Task: estimate the r2SCAN+D4 result for H2SeO3 (space group P-1, No. 2).
Answer: mean atomic volume 11.6 Å3/atom

Q: What does r2SCAN meta-GGA give for Ta2GdGe2 (space group P4/mmm, No. 123)?
A: The mean atomic volume is 19.6 Å3/atom.

Task: estimate the constrained RPA (on r2SCAN's bands without spin) result for NbF4 (space group I4/mmm) (bands: r2scan).
Answer: partially screened Coulomb interaction U of the frontier d bands (cRPA) 5.4 eV, frontier d-band interaction-to-bandwidth ratio U/W (cRPA) 2.57 and energy needed to transfer an electron from one ion to another, normalized by its orbitals' broadening from hopping 2.63

Q: What does r2SCAN meta-GGA give for Ag3AsCl6 (space group P2_1/m, No. 11)?
A: The enthalpy of formation is -0.70 eV per atom.